Crystal	System	Method	Remark	Solution energy (taking up monoclinic HfO2 and NH3 and giving off hexagonal La2O3 and H2O) [eV per Hf]	ΔE_vac(doped) − ΔE_vac(undoped) with ΔE_vac taken as dopant-side face minus far face [eV]
free-standing (0001) film of 6 cation layers cut from hexagonal (P-3m1) La2O3	indexed on a 3.9 × 3.9 × 6.1 Å cell, 2×2 cell, bare, doped with 1 Hf for La and 1 N for O per 53 Å² cell, dopants in the outermost cation layer	r2SCAN+rVV10	not checked against measurements; includes a lasting rearrangement of the host	3.272	-0.44